Calculated properties

With HSE, we obtain for CuCo2(PO4)2 (P-1) a HSE06 BTE mean free path Λ50 at 50% thermal conductivity accumulation at 300 K of 52.4 nm and a 4ph share of the total scattering rate of heat-carrying phonons at 300 K (HSE06 phonon BTE) of 6.4 %.